DFT results

compound  symmetry  functional  least direct gap by evGW0 [eV]  measured
As₃Ga₅Se₃  Pmm2, #25  evGW0 from r²SCAN  1.84  Ga2.5As1.5Se1.5 (alloy, sphalerite, F-43m): band gap = 1.6 eV (conductivity and Hall vs temperature)
rhombohedral Al₄C₃  -  evGW0 from r²SCAN  3.20  -
Al₂CS  R3̄m, #166  evGW0 from r²SCAN  4.74  -
AgGaTe2  I-42d  evGW0 from r²SCAN  1.35  band gap = 1.32 eV (chalcopyrite, direct)